First-principles data

Task: estimate the HSE06 result for W5Ag intermetallic [#65].
Answer: density of electronic states g(E) within roughly 0.4 eV on either side of the Fermi level 0.588 states/eV per atom

Q: What does r²SCAN give for Sr2MgGa7 intermetallic [#21]?
A: The density of electronic states g(E) within roughly 0.4 eV on either side of the Fermi level is 0.258 states/eV per atom and the Γ-point frequency of the computational cell's topmost phonon branch is 264.2 cm^-1.

Q: What does PBEsol give for VW [Fd-3m] (2 + 2 superlattice)?
A: The density of electronic states g(E) within roughly 0.4 eV on either side of the Fermi level is 0.924 states/eV per atom, the polarization-averaged intraband plasma energy is 7.375 eV and the orientation-averaged ρλ product is 5.770 10⁻¹⁶ Ω m².

Task: estimate the PBEsol result for InGaB2As3Sb [Cm].
Answer: density of electronic states g(E) within roughly 0.4 eV on either side of the Fermi level 0.120 states/eV per atom, G_Hill 47.08 GPa, E_Hill 118.4 GPa, Γ-point frequency of the computational cell's topmost phonon branch 600.3 cm^-1, energy of mixing ΔE_mix (reference states: In2B2As3Sb and Ga2B2As3Sb, both in space group Cm) -3.824 meV per atom and ν_VRH 0.257

Task: estimate the HSE12s+SOC result for TiW4 [P-1].
Answer: density of electronic states g(E) within roughly 0.4 eV on either side of the Fermi level 0.506 states/eV per atom

Task: estimate the LDA result for ordered Sn0.4375Si0.5625 [#160] (with the lattice vectors of Ge7Si9).
Answer: density of electronic states g(E) within roughly 0.4 eV on either side of the Fermi level 0.155 states/eV per atom

Q: What does PBEsol give for MgNi2Al intermetallic [#123]?
A: The density of electronic states g(E) within roughly 0.4 eV on either side of the Fermi level is 0.499 states/eV per atom.

Q: What does WC give for LuZrRu2 intermetallic [#225]?
A: The density of electronic states g(E) within roughly 0.4 eV on either side of the Fermi level is 0.507 states/eV per atom.

Task: estimate the HISS result for the titanium tantalum aluminum carbide TiTa2AlC2 [#194] (with the lattice vectors of TiMo2AlC2).
Answer: density of electronic states g(E) within roughly 0.4 eV on either side of the Fermi level 0.209 states/eV per atom

Task: estimate the PBEsol result for LaTi2AlC [P4/mmm].
Answer: density of electronic states g(E) within roughly 0.4 eV on either side of the Fermi level 0.943 states/eV per atom and Γ-point frequency of the computational cell's topmost phonon branch 553.4 cm^-1

Task: estimate the optB86b-vdW result for the tungsten carbide WC [#11].
Answer: density of electronic states g(E) within roughly 0.4 eV on either side of the Fermi level 0.417 states/eV per atom

Q: What does r²SCAN give for MgLaY intermetallic [#107] (+1.12% [110]/[001] shear strain)?
A: The density of electronic states g(E) within roughly 0.4 eV on either side of the Fermi level is 1.150 states/eV per atom, the E_strain is 0.414 meV per atom and the shear stress is 0.383 GPa.